Calculated properties

When hexagonal Zr3Pd2NiAl3 [P-62m] is calculated with HSE06, the density of states within about 0.2 eV of the Fermi level is 0.222 states/eV per atom. We ran AM05 on La2Ag3Pd [Pmm2] (on the lattice of La2Ag3Ni) and found that its density of states within about 0.2 eV of the Fermi level is 0.744 states/eV per atom. When tetragonal MnZn2InN [P4/mmm] (on the lattice of MnCo2InN) is calculated with r2SCAN, the density of states within about 0.2 eV of the Fermi level is 0.275 states/eV per atom, the spin polarisation near the Fermi level is 39.06 % and the largest spin moment on one atom is 3.180 μB. When U2Co2Ga [P4/mbm] is calculated with r2SCAN (remark: doubtful), the density of states within about 0.2 eV of the Fermi level is 1.250 states/eV per atom. We ran MS1 on tetragonal Co2VSi2 [I4/mmm] and found that its density of states within about 0.2 eV of the Fermi level is 0.496 states/eV per atom. When tetragonal Zr2NbSb [P4/mmm] is calculated with PBEsol, the density of states within about 0.2 eV of the Fermi level is 0.601 states/eV per atom and the mean Fermi velocity is 4.097 10⁵ m/s. We ran PBEsol on orthorhombic Ti3VCN [Amm2] and found that its density of states within about 0.2 eV of the Fermi level is 0.496 states/eV per atom. When Bi-IV is calculated with PBEsol+D3(BJ), the density of states within about 0.2 eV of the Fermi level is 0.547 states/eV per atom. We ran r2SCAN-L on monoclinic RuPd2NiSi4 [Pm] (+1% uniaxial strain along [010], other dimensions held) and found that its density of states within about 0.2 eV of the Fermi level is 0.251 states/eV per atom. When NiMoCl6 [R-3] is calculated with vdW-DF2, the density of states within about 0.2 eV of the Fermi level is 0.497 states/eV per atom and the largest spin moment on one atom is 1.434 μB. We ran BLYP on cubic Sr2VGeO6 [Fm-3m] (+2.25% shear strain between [001] and [110]) and found that its density of states within about 0.2 eV of the Fermi level is 0.417 states/eV per atom, its spin polarisation near the Fermi level is 100 % and its largest spin moment on one atom is 0.975 μB. We ran rev-vdW-DF2 on 3R-TaS2 [R3m] (+0.5% uniaxial strain along [1-100]) and found that its density of states within about 0.2 eV of the Fermi level is 0.784 states/eV per atom, its mean Fermi velocity is 2.594 10⁵ m/s, its energy relative to the unstrained cell is 0.242 meV/atom and its uniaxial stress, positive in tension is 0.865 GPa. When tetragonal Ta5Cr3 [P4/mmm] is calculated with WC, the density of states within about 0.2 eV of the Fermi level is 1.149 states/eV per atom. When rhombohedral Hf2VS6 [R-3] (at 2 GPa) is calculated with rev-vdW-DF2 (remark: doubtful), the density of states within about 0.2 eV of the Fermi level is 0.482 states/eV per atom. We ran OFR2 on hexagonal TaAu2 [P6/mmm] and found that its density of states within about 0.2 eV of the Fermi level is 0.308 states/eV per atom and its mean Fermi velocity is 6.527 10⁵ m/s. When tetragonal Fe2Pd5Ni2Si [P4/mmm] is calculated with PBEsol+SOC, the density of states within about 0.2 eV of the Fermi level is 1.075 states/eV per atom, the largest spin moment on one atom is 2.926 μB and the largest orbital moment on one atom, in size is 0.087 μB. When monoclinic Mg2ZrCrN4 [P2/m] is calculated with rVV10, the density of states within about 0.2 eV of the Fermi level is 0.318 states/eV per atom, the spin polarisation near the Fermi level is 99.63 % and the largest spin moment on one atom is 2.096 μB. We ran LDA on tetragonal AuInSn [P4mm] (at 4 GPa) and found that its density of states within about 0.2 eV of the Fermi level is 0.406 states/eV per atom. When tetragonal Ru2N [I41/amd] is calculated with vdW-DF3-opt2, the density of states within about 0.2 eV of the Fermi level is 1.250 states/eV per atom. We ran HSE06 on Ba2InSbP [P21/m] (at 0.5 GPa) and found that its density of states within about 0.2 eV of the Fermi level is 0.336 states/eV per atom. When orthorhombic Al2In2SbTe3 [Imm2] is calculated with HSE06, the density of states within about 0.2 eV of the Fermi level is 0.292 states/eV per atom. We ran PBEsol on tetragonal Sr2CuO2Cl2 [I4/mmm] (+3% uniaxial strain along [110], other dimensions held) and found that its density of states within about 0.2 eV of the Fermi level is 0.134 states/eV per atom, its energy relative to the unstrained cell is 7.461 meV/atom and its uniaxial stress, positive in tension is 4.682 GPa. When TaNb2WC4 [R3m] is calculated with PBEsol, the density of states within about 0.2 eV of the Fermi level is 0.346 states/eV per atom, the shear modulus (Hill average) is 217.7 GPa, the Young's modulus (Hill average) is 539.0 GPa, the elastic constant C11 is 617.5 GPa, the elastic constant C12 is 183.8 GPa and the elastic constant C13 is 227.9 GPa. When tetragonal MnRu2Al3 [P4/mmm] is calculated with r2SCAN, the density of states within about 0.2 eV of the Fermi level is 0.335 states/eV per atom, the spin polarisation near the Fermi level is -25.31 % and the largest spin moment on one atom is 3.437 μB. When tetragonal Nb3Si2 [P4/mbm] (+1.6% biaxial strain in the (100) plane, other dimensions held) is calculated with r2SCAN, the density of states within about 0.2 eV of the Fermi level is 0.639 states/eV per atom, the energy relative to the unstrained cell is 10.65 meV/atom and the mean in-plane stress, positive in tension is 6.882 GPa. We ran GAM on cubic Co3Ge [Fm-3m] and found that its density of states within about 0.2 eV of the Fermi level is 1.191 states/eV per atom, its mean Fermi velocity is 2.212 10⁵ m/s, its spin polarisation near the Fermi level is -71.68 % and its largest spin moment on one atom is 1.837 μB. We ran r2SCAN+SOC on tetragonal RuMn2Al3 [P4/mmm] and found that its density of states within about 0.2 eV of the Fermi level is 0.565 states/eV per atom, its largest spin moment on one atom is 2.910 μB and its largest orbital moment on one atom, in size is 0.023 μB. When monoclinic NaGaBi [C2/m] is calculated with PBEsol, the density of states within about 0.2 eV of the Fermi level is 0.125 states/eV per atom. We ran TASK on cubic ScCoCuSn [F-43m] and found that its density of states within about 0.2 eV of the Fermi level is 0.687 states/eV per atom and its mean Fermi velocity is 3.570 10⁵ m/s. When CoNiPt2 [P-1] is calculated with PBEsol, the density of states within about 0.2 eV of the Fermi level is 1.137 states/eV per atom, the spin polarisation near the Fermi level is -59.32 % and the largest spin moment on one atom is 1.920 μB. We ran r2SCAN+rVV10 on monoclinic ScCrW4 [Cm] and found that its density of states within about 0.2 eV of the Fermi level is 0.678 states/eV per atom. We ran r2SCAN on monoclinic Ti2Mo5 [C2/m] and found that its density of states within about 0.2 eV of the Fermi level is 0.728 states/eV per atom.